Task: estimate the r2SCAN+D4 result for TlGaSSe in P-6m2, #187.
Answer: hole eff. mass (directional harmonic avg.) 0.332 mₑ

Q: What does r2SCAN+D3(BJ) give for a 2D form of Ga4TeSeS2 (in-plane ε_xx = ε_yy = +4%) (remark: doubtful)?
A: The hole eff. mass (directional harmonic avg.) is 1.576 mₑ.

Task: estimate the DFT-LDA result for wurtzite boron phosphide (under biaxial strain of -1% in the (0001) plane).
Answer: hole eff. mass (directional harmonic avg.) 0.377 mₑ, energy relative to the unstrained structure 3.525 meV per atom and average of the two in-plane principal stresses (tension taken as positive) -5.080 GPa

Q: What does DFT (PBEsol) give for Ba3CaTa2O9 (barium calcium tantalate) in P63/mmc, #194?
A: The hole eff. mass (directional harmonic avg.) is 2.679 mₑ.

Task: estimate the r2SCAN meta-GGA result for GeHfO4 in F-43m, #216 (remark: doubtful).
Answer: hole eff. mass (directional harmonic avg.) 2.721 mₑ

Task: estimate the MS2 result for InGa3P4 in R3m, #160 (under biaxial strain of +1.5% in the (0001) plane).
Answer: hole eff. mass (directional harmonic avg.) 0.259 mₑ

Task: estimate the DFT-LDA result for vacancy-ordered double perovskite cesium hexachloroplatinate in Fm-3m, #225 (under uniaxial strain of +0.5% in the [111] direction).
Answer: hole eff. mass (directional harmonic avg.) 3.237 mₑ

Q: What does r2SCAN+D3(BJ) give for ScAlGa2N4 in Pm (remark: doubtful)?
A: The hole eff. mass (directional harmonic avg.) is 0.620 mₑ.

Task: estimate the r2SCAN+D4 result for Zn2NI in P3m1, #156.
Answer: hole eff. mass (directional harmonic avg.) 0.236 mₑ

Task: estimate the r2SCAN meta-GGA result for Sr2HfTiO6 in Amm2, #38 (under biaxial strain of -2.4% in the (010) plane).
Answer: hole eff. mass (directional harmonic avg.) 1.232 mₑ

Q: What does DFT (PBEsol) give for moganite (SiO2) in C2/c?
A: The hole eff. mass (directional harmonic avg.) is 2.920 mₑ.

Task: estimate the DFT (PBEsol) result for GeSi3O8 in P-4, #81 (biaxially strained by +2.4% in the (001) plane, cell otherwise fixed) (remark: doubtful).
Answer: hole eff. mass (directional harmonic avg.) 3.889 mₑ

Q: What does r2SCAN meta-GGA give for InGaAl2O6 in R3, #146 (remark: doubtful)?
A: The hole eff. mass (directional harmonic avg.) is 1.984 mₑ.

Q: What does DFT (PBEsol) give for Cu2ScAlO4 in P-3m1, #164 (remark: doubtful)?
A: The hole eff. mass (directional harmonic avg.) is 1.295 mₑ.

Task: estimate the WC result for In2GaAlO6 in R3, #146 (under biaxial strain of -1.6% in the (0001) plane) (remark: doubtful).
Answer: hole eff. mass (directional harmonic avg.) 2.078 mₑ

Q: What does DFT (PBE) give for HgZnS2 in P63mc?
A: The hole eff. mass (directional harmonic avg.) is 0.164 mₑ, the G_VRH is 21.77 GPa, the Young's modulus (Voigt–Reuss–Hill average) is 58.00 GPa, the C11 is 82.77 GPa and the C12 is 43.70 GPa.